Formula, System, Theory, Remark, Isotropic hyperfine parameter a for In-115 [MHz], Principal value of A(¹¹⁵In) with the smallest magnitude [MHz], A_mid(¹¹⁵In) (hyperfine principal value of intermediate magnitude) [MHz], ¹¹⁵In A-tensor principal value (largest by absolute value) [MHz]
a-InGaZnO4 cooled at a rate of 270 × 10¹² K/s, "In atom (neighbours O at 2.04, 2.08, 2.15, 2.19 and 2.28 Å; nearest metal Ga at 2.93 Å; 3.85 Å from the defect) at interstitial H (charge 0; as H on metal; nearest metals Zn at 1.8 Å, Ga at 2.3 Å, Zn at 2.4 Å, Ga at 2.5 Å and Ga at 3.3 Å)", HSE06 on r2SCAN geometries, a learned potential made the glass; the structure isn't a minimum in HSE06; this method's Ga and In couplings were 30 to 70% too small in two measured radicals; the isotropic part lacks core polarization; this form is never the stable one in HSE06, 20.6, 19.4, 19.9, 22.5